We ran detailed balance with unit sticking on rev-vdW-DF2 on cyclo[C(CH3)(SiH3)CHCHCHCH] adsorbed on Si-terminated ZrSi2(021) (axes c < a < b) (remark: this method missed its lab check on binding energies) and found that its log10 k_des(200 °C) in s⁻¹ is 5.2, its log10 k_des(300 °C) in s⁻¹ is 7.7 and its log10 k_des(400 °C) in s⁻¹ is 9.5.
When a C atom (bonded to 4 C) of intact adsorbed dicobalt hexacarbonyl tert-butylacetylene on HfO2(-111) (monoclinic, hydroxylated, 2.3 terminal OH nm⁻² + 2.3 bridging OH nm⁻²) (coverage 0.76 per nm²) is calculated with r2SCAN ΔSCF on r2SCAN+rVV10 geometries (remark: its lab check passed, but had no case like this; less sure, as electrons probably drifted into a level that the hole pulls down), the C 1s BE (vs. E_vac of the adsorbate-free surface, one-point calibration to experiment) is 291.12 eV.
When Hf diffusion by exchange with a vacancy in AlTi2N (#194) (on Al's site, paired with a vacancy of Al) is calculated with optB86b-vdW on r2SCAN geometries (remark: not checked against measurements), the impurity–vacancy binding energy (positive if attractive) is 0.02 eV.
When an O vacancy with 2 N in place of 2 O beside it near the interface of orthorhombic HfO2(100) on amorphous SiO2 (0.7 Å into the orthorhombic HfO2 from interface 1) is calculated with HISS (remark: one site in one model; involves a charge at which two N have bonded as N2 or its anion; the defect moves or rebonds away from this site; includes a wider rearrangement of the stack; its depth differs with its charge; the same calculation in HSE06 missed its lab check), the thermodynamic transition level (+6/+4) with respect to the valence band maximum of orthorhombic HfO2 is 1.93 eV.
When the solute Co on the (111) surface of Pt (Fm-3m) (unreconstructed, with the B step (close-packed, with a triangular microfacet), on the vicinal (332) surface with terraces 12.8 Å wide, one Co per 8.3 Å of step, with Co in place of a top-layer Pt atom at the step's foot) is calculated with PBEsol, the height h above the ideal (unrelaxed) step edge is -2.22 angstrom, the lateral distance from the unrelaxed step edge (positive towards the lower terrace) is 0.92 angstrom and the closest Co-Pt contact is 2.68 angstrom.
When a C atom (bonded to 3 H and C; one of 12 alike) of intact adsorbed Hf(OtBu)4 on adsorbate-free Ru (0001) facet (coverage 0.63 per nm²) is calculated with RPBE ΔSCF on r2SCAN+rVV10 geometries (remark: not checked against measurements), the core-level C 1s binding-energy shift (relative to C bonded to 3 H and C in gaseous Hf(OtBu)4, after adding the adsorbate-free surface's work function) is -0.72 eV.
When the gas-phase oxidative addition MoI4 + HI → MoHI5 is calculated with ωB97X-D3(BJ), the charge on the molybdenum centre in the product by Hirshfeld partitioning is 0.35 e.
When SiH3Cl* dissociation to SiH2Cl* + H* on the (111) face of Si-terminated CoSi2 carrying 0.7 diisopropyl-diazabutadiene per nm² (1.49 nm² cell, iPr-dad: 1,4-diisopropyl-1,4-diazabutadiene) is calculated with optB88-vdW//rev-vdW-DF2 (remark: not checked against measurements), the reaction energy at infinite separation of the adsorbed species is -0.90 eV.
We ran r²SCAN on an O atom (bonded to 2 In and 1 Ga; 3.49 Å from the defect) at an O vacancy holding one H (charge -1; as H on metal; the missing O was bonded to 2 In and 1 Ga; nearest metals Ga at 1.9 Å, In at 2.2 Å, In at 2.3 Å, In at 3.0 Å and In at 3.6 Å) in amorphous In-Ga oxide (In:Ga = 2:1) (remark: such values missed their lab check; a learned potential made the glass; it may ionize in a larger cell; metals trap two of the electrons, and in HSE06 such forms are almost never as stable as charge +1; includes a lasting rearrangement of the glass) and found that its ¹⁷O QCC (C_Q) is 4.71 MHz and its quadrupolar asymmetry is 0.63.
We ran LAK on r2SCAN geometries on an O atom (bonded to 3 Ga; 3.81 Å from the defect) at interstitial H (charge -1; as H on metal; nearest metals Ga at 1.5 Å, Ga at 2.5 Å, Ga at 2.8 Å, Ga at 3.0 Å and Ga at 3.2 Å) in amorphous Ga2O3 (remark: such values missed their lab check; a learned potential made the glass; usually not the lowest form at this charge; includes a lasting rearrangement of the glass) and found that its ¹⁷O QCC (C_Q) is 4.26 MHz.
We ran transition-state theory on RPBE//r2SCAN+rVV10 on the etch step (*N)2SiF2 + HCl(g) → (*N)SiClF2 + *NH (HCl breaking the Si-N back bond; once the site has reacted with 1 HF) on a-Si3N4 with 4.3 NH2/nm² and 4.3 NH/nm² (at the Si that starts bonded to F at 1.59, F at 1.61, N at 1.73 and N at 1.75 Å, whose 1.73 Å bond breaks, 1.16 nm² cell) (remark: r2SCAN+rVV10 missed its lab check on barriers; a higher saddle may lie on the way; a proton is already shared or passed in the adsorbed state; its edge-sharing tetrahedra may be unusually reactive; one patch of a glass that a learned potential made; one site of one small amorphous model; the surface is metastable, as it has a lower form) and found that its log10(k/s⁻¹) for barrier crossing from the adsorbed state at 25 °C is -18.5 and its log10(k/s⁻¹) for barrier crossing from the adsorbed state at 250 °C is -5.4.
We ran rev-vdW-DF2 on the reaction Rh(acac)(cod)* → Rh(cod)* + acac* on Rh(111) precovered with 7.6 O per nm² (1.57 nm² cell, acac: acetylacetonate, cod: 1,5-cyclooctadiene) (remark: this method missed its lab check on clean surfaces' barriers; the layer rearranges into a higher form than its reference, and a lower one may exist; the layer has a lower arrangement that the search missed; the search may have missed a lower arrangement of the layer) and found that its energy barrier for the surface reaction from the adsorbed initial state is 0.98 eV.
When an ordered monolayer of the thiol C8H18S (R-SH → RS* + ½ H2, R = octyl) on Re(0001) (clean surface) (3.81 molecules per nm², 1 per cell) is calculated with rev-vdW-DF2, the number of tail bonds in the gauche conformation is 0 per cell, the average number of molecule–surface bonds is 3 per molecule and the avg. bond length, adsorbate S to substrate Re is 2.63 angstrom.
We ran HSE06 on a Ge atom (bonded to 1 O at 1.86 Å, 1 Cl at 2.11 Å and 2 Ge at 2.45 to 2.49 Å; bonded to the added Cl; 0.8 Å into the Ge from the interface) at a Ge dangling bond (backed by two Ge and one O) with added Cl (charge 0; 0.1 Å into the amorphous HfO2 from the interface) in a stack of Ge(001)–HfO2 interface (remark: one small model of the interface) and found that its Ge IAO charge (ground state) is 0.64 e.
We ran r2SCAN+rVV10 on the band of the torsion of CH3 bonded to N (mixed with the antisymmetric Hf-N stretch of N bonded to two C and Hf; rock of CH3 bonded to N; one mode per cell) at the reacting site before the step O-H* + O-Hf(C5H5)(NMe2)2* → (O)2Hf(C5H5)(NMe2)* + HNMe2 (earlier: HfCp(NMe2)3 binds at O-H and loses NMe2 as HNMe2) on a-SiO2 terminated by OH at an areal density of 4.1 nm⁻² (1.5 nm² cell) (remark: not checked against measurements; one small patch, and a learned potential made the glass) and found that its IR intensity per cell with the field normal to the surface is 1.4 km/mol.
When the etch step (*AsH)(*Br)2GaBr → the surface without it + GaBr3(g) (GaBr3 leaving; once the site has reacted with 3 HBr) on bare GaAs(110) (1.35 nm² cell) is calculated with r2SCAN+rVV10 (remark: not checked against measurements), the reaction energy ΔE with the products at infinite separation is 1.46 eV.
We ran rev-vdW-DF2//r2SCAN+rVV10 on the reaction GaCH3(g) → GaCH3* (adsorption of a growth species) on H-covered AlN(000-1) (H on three top atoms in four, 1.00 nm² cell) (remark: not checked against measurements) and found that its adsorption energy E_ads (negative if bound) is -1.07 eV.
When an additional rhodium atom in the amorphous Y2Si2O7 matrix (charge -1, mean over cells' lowest sites) is calculated with r²SCAN (remark: this method missed its lab check; a learned potential made the glass), the shortest Rh–X distance (X = any atom) is 2.05 angstrom.
We ran HSE06 ΔSCF on r2SCAN+rVV10 geometries on a Si atom (in Cl3Si; bonded to 3 Cl, and to O of the surface) of reacted SiCl4 (split into Cl3Si (on O) and Cl (on In)) on clean In2O3(111) (bixbyite, space group Ia-3) (coverage 0.56 per nm²) (remark: not checked against measurements; other products may be lower) and found that its Si 2p3/2 BE shift from Si with 4 bonded Cl neighbors in SiCl4 vapor is -1.38 eV.
We ran r2SCAN+rVV10 on interstitial Cl in GeAsSe (Pnna) (remark: this charge state isn't settled) and found that its QTAIM charge of the Cl atom with the defect in the 0 charge state is -0.53 e and its QTAIM charge of the Cl atom with the defect in the -3 charge state is -0.70 e.
We ran r2SCAN+rVV10 on polar orthorhombic (Pca21) ZrO2 with Ce on 6.25% of the cation sites ((001) film at +2% biaxial strain, one quasi-random Zr30Ce2O64 cell, uniform polarization reversal through the tetragonal structure) (remark: the tetragonal structure is no minimum here, so the path may pass by others) and found that its volume per cation at the transition state is 35.43 Å³ and its calculated band gap (at the transition state) is 2.56 eV.
When the reaction AlH2(Cp)* → AlH(Cp)* + H* on Al-terminated NiAl(100) is calculated with r2SCAN+rVV10//rev-vdW-DF2 (remark: the same calculation in rev-vdW-DF2 missed its lab check; an adsorbate's ring lies on the surface, and has nearly left its metal), the energy barrier for the surface reaction from the adsorbed initial state is 0.74 eV.
When substitutional Sn on the Co site at the coincidence-site interface of Si-terminated CoSi2(111) and β-Si3N4(0001) (one solute atom per 0.49 nm², matched at 4:1 surface cells, rotated by 0°, Si3N4 strained by -1.2% and -1.2%) is calculated with r²SCAN (remark: not checked against measurements; an idealized interface, with no sites tried inside the Si3N4; depends on the coverage, as the cell is narrow; the fracture surfaces are metastable), the free-surface segregation energy from a substitutional site in bulk CoSi2 (negative if bound), solute on the CoSi2 fracture surface is -2.96 eV.
When the oxidation of the Ge–H bond in GeH3-H by ClO⁻ in water (3 further explicit waters, etchant at 1 mol/L, one-step oxidation) is calculated with r2SCAN-D4/SMD//B3LYP-D4 (remark: this method missed its lab check; the change with temperature is unreliable; B3LYP-D4 and ωB97M-V disagree, so the saddle may be misplaced; only the oxidant's O transfer was searched, and its Cl transfer may be much faster; ωB97M-V's barriers for Ge and SiGe are far above those from measured etch rates), the log10 of the Eyring rate constant per bond (s⁻¹) at 80 °C and 1 M etchant is -0.3.